Within a fit to the RPA's screening (on r2SCAN's bands), HgBe5I12 in P1 is found to have a screening parameter μ of 1.10 Å⁻¹.
Within a fit to the RPA's screening (on r2SCAN's bands), Ga8Sn3Te17 in P4 is found to have a screening parameter μ of 1.15 Å⁻¹.
Within a fit to the RPA's screening (on r2SCAN's bands), Mg5Ga6O14 in P-1 is found to have a screening parameter μ of 1.45 Å⁻¹.
V2O3(SeO3)2 in P2_1/c was studied in a fit to the RPA's screening (on r2SCAN's bands), where its screening parameter μ equals 1.30 Å⁻¹.
KTl2LaS3 in P2_1/m was studied in a fit to the RPA's screening (on r2SCAN's bands), where its screening parameter μ equals 1.16 Å⁻¹.
Within a fit to the RPA's screening (on r2SCAN's bands), rhombohedral KNbO3 is found to have a screening parameter μ of 1.40 Å⁻¹.
ZnB4S7 in C2 was studied in a fit to the RPA's screening (on r2SCAN's bands), where its screening parameter μ equals 1.36 Å⁻¹.
Within a fit to the RPA's screening (on r2SCAN's bands), CsBiSb in C2/m is found to have a screening parameter μ of 1.06 Å⁻¹.
ZnBe3Se4 in P-43m was studied in a fit to the RPA's screening (on r2SCAN's bands), where its screening parameter μ equals 1.26 Å⁻¹.
hexagonal YGaO3 in P63cm was studied in a fit to the RPA's screening (on r2SCAN's bands), where its screening parameter μ equals 1.43 Å⁻¹.
Within a fit to the RPA's screening (on r2SCAN's bands), InSe in Pnma is found to have a screening parameter μ of 1.16 Å⁻¹.
BaZnSnWO6 in R3m was studied in a fit to the RPA's screening (on r2SCAN's bands), where its screening parameter μ equals 1.40 Å⁻¹.
Within a fit to the RPA's screening (on r2SCAN's bands), SrMg(TeO3)2 in Pnma is found to have a screening parameter μ of 1.31 Å⁻¹.
Li2MgSe2 in R3m was studied in a fit to the RPA's screening (on r2SCAN's bands), where its screening parameter μ equals 1.15 Å⁻¹.
Within a fit to the RPA's screening (on r2SCAN's bands), SrPtH4 in Immm is found to have a screening parameter μ of 1.28 Å⁻¹.
ordered BeSe0.5S0.5 in P-42c was studied in a fit to the RPA's screening (on r2SCAN's bands), where its screening parameter μ equals 1.30 Å⁻¹.